Calculated properties

KBrI2 [P63/mmc]
functional: LDA
mean electron effective mass: 0.62 electron masses

BaPbHf$_2$O$_6$ [Imm2]
functional: LDA
mean electron effective mass: 0.40 electron masses

Zn2Hg2SeTe3 [Pmm2]
functional: r²SCAN
mean electron effective mass: 0.04 electron masses

Sr$_2$MgS$_3$ [P-3m1]
functional: TASK
mean electron effective mass: 0.44 electron masses

B3PAsSb [P3m1]
functional: N12
mean electron effective mass: 0.32 electron masses

La$_6$CoO$_{12}$ [R-3]
functional: HSE
remark: doubtful
mean electron effective mass: 4.32 electron masses

ZnAlBO$_4$ [I-4]
functional: HSE
mean electron effective mass: 0.44 electron masses

Rb2AuI [R-3m]
functional: GAM
mean electron effective mass: 0.37 electron masses

KAgF$_6$ [R-3m]
functional: SCAN+rVV10
remark: doubtful
mean electron effective mass: 2.45 electron masses

InY2AlN4 [I-4]
functional: WC
mean electron effective mass: 0.39 electron masses

KLaSTe [R3m]
functional: GGA-PBEsol
mean electron effective mass: 0.62 electron masses

TeAsBr [P63mc]
functional: r2SCAN+D3(BJ)
mean electron effective mass: 0.25 electron masses

ordered Ga$_{0.2}$Al$_{0.8}$As$_{0.4}$Sb$_{0.6}$ [I-4m2]
functional: GGA-PBEsol
remark: doubtful
mean electron effective mass: 0.18 electron masses

Cs$_2$Li$_4$BiSb [Pmm2]
functional: r²SCAN
mean electron effective mass: 0.22 electron masses

Na3Ba2CaP2Sb [Amm2]
functional: TASK
mean electron effective mass: 0.45 electron masses

Cs$_2$MoOCl$_5$ [I4mm]
functional: r²SCAN
mean electron effective mass: 2.22 electron masses

ordered KSe$_{0.75}$S$_{0.25}$ [P3m1]
functional: r²SCAN
mean electron effective mass: 0.55 electron masses

Na2CuPS4 [I-42m]
functional: TASK
mean electron effective mass: 0.66 electron masses

AgRb$_2$GaF$_6$ [P-3m1]
functional: GGA-PBEsol
mean electron effective mass: 0.61 electron masses

LiCd$_2$GaS$_4$ [I-42m]
functional: SG4
mean electron effective mass: 0.21 electron masses

B2CSe [I-42d]
functional: HSE
mean electron effective mass: 0.32 electron masses

ordered Sn$_{0.5}$Ge$_{0.5}$S$_2$ [I-4]
functional: MVS
mean electron effective mass: 0.51 electron masses

ordered NaBeAs$_{0.5}$P$_{0.5}$ [C2/m]
functional: vdW-DF3-opt1
mean electron effective mass: 0.55 electron masses

YSi$_2$TaO$_8$ [I-4m2]
functional: HSE
mean electron effective mass: 1.94 electron masses